4H-SiC (space group P6₃mc) with 1.56% of the C atoms replaced by Pb (7.6×10²⁰ cm⁻³), periodic array of neutral dopants, site beside 4 Si (hexagonal), at the undoped r2SCAN lattice, site symmetry 3m, no spin-orbit coupling by LAK on r2SCAN geometries (remark: not checked against measurements; another form is close in energy, and other methods may prefer it) -> computed center of gravity of the in-gap impurity band relative to the valence-band maximum 1.04 eV, computed lowest energy of the dopant-induced band in the gap, referenced to the top of the valence band 0.84 eV, computed energy above the VBM of the top of the impurity band in the bandgap 1.35 eV, occupied fraction of the impurity-derived gap states 100 %, Pb-projected weight of the in-gap impurity band 32 %, percentage of the dopant-induced band in the gap residing on the atoms next to lead 22 %
hydroxylated α-Al2O3(0001), with 15.3 bridging OH per nm², reaction O-H* + O-Al(NMe2)2* → (O)2Al(NMe2)* + HNMe2 (later ligand exchange; following O-H* + Al(NMe2)3 → O-Al(NMe2)2* + HNMe2; the grafted Al is bonded to one O and one OH of the surface), 1.37 nm² cell by r2SCAN+rVV10 -> TS bond length of the new H-N bond 1.09 Å, TS bond length of the new Al-O bond 2.43 Å, TS bond length of the scissile O-H bond 1.51 Å, TS bond length of the scissile Al-N bond 1.96 Å
clean Mo(110), loss peak (mostly the rock of CH3 bonded to N) in the infrared difference spectrum (after less before, reacting groups only, field normal to the surface, 20 cm-1 line width) of the step NMe2* → NMe* + CH3* (earlier: NMe2 is adsorbed alone), 1.1 nm² cell by r2SCAN+rVV10 (remark: such values missed their lab check in r2SCAN+rVV10; the product may have lower forms) -> harmonic wavenumber 1195 cm⁻¹
formation of AlH* and N(CH$_{3}$)$_{2}$* from AlH(N(CH$_{3}$)$_{2}$)* on the Ni$_{2}$Al$_{3}$(10$\bar{1}$1) surface terminated by Al atoms by harmonic transition-state theory on rev-vdW-DF2 (remark: this method missed its lab check on barriers) -> log10(k$_{1}$/s⁻¹), forward step, T = 200 °C 6.3, log10(k$_{1}$/s⁻¹), forward step, T = 300 °C 7.5, log10(k$_{1}$/s⁻¹), forward step, T = 400 °C 8.4, common logarithm of the rate constant of the back reaction in s⁻¹ per site, at 300 °C and unit coverages 5.5
amorphous indium gallium oxide with an atomic In:Ga ratio of 1:5, Ga atom (bonded to 5 O at 1.87 to 2.04 Å), defect-free, quenched sample 8 by r2SCAN (remark: such values missed their lab check; a learned potential made the glass) -> ⁷¹Ga C_Q 9.4 MHz, quadrupole asymmetry parameter η 0.36
a single Fe adatom on Si(111), with one H on each top Si atom, including any reaction with the surface by r2SCAN+rVV10 (remark: this method missed its lab check; an atom lies within the surface; it reacts with the surface, and a lower structure may well be missing) -> adatom adsorption energy vs. free atom, sign chosen so that positive means bound 3.21 eV
Ta$_{2}$N in P$\bar{3}$1m, No. 162, $\mathrm{Zn_{Ta}}$ by PBEsol on r2SCAN geometries (remark: not checked against measurements) -> solution energy of Zn relative to bulk Zn and bulk Ta 2.38 eV
a-InGaZnO (In:Ga:Zn = 5:1:3), O atom (bonded to 1 In, 1 Ga and 1 Zn; 1.68 Å from the defect) at interstitial H (charge +1; as a hydroxyl; nearest metals Ga at 2.3 Å, In at 2.5 Å, Ga at 2.8 Å, In at 2.9 Å and Zn at 3.0 Å) by LAK on r2SCAN geometries (remark: such values missed their lab check; a learned potential made the glass; includes a lasting rearrangement of the glass) -> ¹⁷O C_Q 2.79 MHz
MoSi$_{2}$ in I4/mmm, No. 139, vacancy-mediated migration of K, on Si's site, paired with a vacancy of Si by r2SCAN (remark: not checked against measurements; activation energies built on it missed their lab check) -> migration barrier within the (001) plane 1.55 eV, upper limit on the migration energy for diffusion in all three dimensions 2.46 eV, maximum saddle-point energy of the dopant-moving jumps, with the lowest dopant–vacancy pair as zero 0.17 eV
a-SiO$_{2}$ between two TiN(001) contacts (1.7 extra O/nm²), added O atom (bonded to 5 Ti at 2.12 to 2.29 Å; in the electrode's outer plane) at O on N's site (in the electrode's outer plane) in a stack by LAK ΔSCF on r2SCAN geometries (remark: atoms' shifts narrowly missed their lab check; one small model of the interface; the oxide's binding energies are probably too high) -> O 1s core-electron binding energy (CEBE) from the Fermi level, with one-line calibration to experiment 530.74 eV
α-quartz SiO$_{2}$(10$\bar{1}$0) bearing 7.6 vicinal Si-OH per nm², adsorbed product of the step O-H* + SiH3(NiPr2) → O-SiH3* + HNiPr2, coverage 0.76 per nm² by r2SCAN on r2SCAN+rVV10 geometries (remark: the product may have lower forms) -> vacuum level (VL) shift due to the adsorbate, referenced to the adsorbate-free surface -0.13 eV
(100)-(2×1) Si$_{0.5}$Ge$_{0.5}$ with one F on each dimer atom, etch step (*Ge)(*GeF)(*Si)SiF + F(g) → (*Ge)(*GeF)SiF2 + *Si• (F• breaking the Si-Si back bond), at a site where one Si atom starts bonded to F at 1.59, Si at 2.36, Ge at 2.39, Ge at 2.47 Å, 1.22 nm² cell by HSE06-D3(BJ)//r2SCAN+rVV10 (remark: this method missed its lab check on barriers; a barrierless path may exist; its electronic state is in doubt; one random arrangement of the alloy; semilocal DFT tends to lower or remove radicals' barriers; the etchant has already bound at the start; the saddle may be that of another motion) -> activation energy from the initial state 0.36 eV, transition state energy with respect to the separated reactants -2.31 eV
TaN in Fm$\bar{3}$m, No. 225, free-standing [111] NW (diameter 0.65 nm), 24 atoms per repeat, as Ta12N12 by r2SCAN (remark: partly reconstructed from the ideal cut; magnetic here, unlike the bulk, perhaps spuriously; functionals differ widely on its moments; another spin state competes) -> smearing-broadened DOS(E$_{F}$) for an in-gap Fermi level 0.0051 states/(eV atom)
otherwise H-covered cubic SiC(001)-2×1 (3C polytype), reaction H2(g) + Cl* → H* + HCl(g) (exchange with a surface group; the two bonds swap partners) at a surface Si atom, a neighbouring Si bears H, 1.52 nm² cell by RPBE//r2SCAN+rVV10 (remark: not checked against measurements) -> precursor-state adsorption energy before reaction (negative = bound) 0.01 eV, overall reaction energy, from separated reactants to separated products 0.52 eV, reaction energy excluding product desorption (separated reactants to adsorbed products) 0.59 eV, E$_{des}$ (product) -0.07 eV
a-InGaZnO (In:Ga:Zn = 1:1:2), O atom (bonded to 1 In, 1 Ga and 1 Zn; 3.53 Å from the defect) at an O vacancy (charge +2; the missing O was bonded to 4 In; nearest metals In at 2.3 Å, In at 2.4 Å, In at 2.4 Å, Zn at 2.8 Å and In at 3.3 Å) by r2SCAN (remark: such values missed their lab check; a learned potential made the glass; includes a lasting rearrangement of the glass) -> ¹⁷O C_Q 4.48 MHz, quadrupole asymmetry parameter η 0.59
diamond (C), $\mathrm{Pt_{C}}$, charge -1, spin 3/2, about Td symmetry, nucleus: C with 4 C at 1.52 to 1.54 Å, 5.06 Å from the atom with the most spin, mean of 12 alike by r2SCAN on HSE06 geometries -> site spin magnetisation (Voronoi-cell integration) 0.007 electrons